Computed values

PET-OMAD-S (machine-learned potential) gives Cd8La2LiZn [Pmm2, no. 25] (remark: doubtful: the cell and its end members may not have kept one structure) an energy relative to the composition-weighted average of Cd4LaZn and Cd4LaLi in their Pmma forms of -0.873 meV/atom.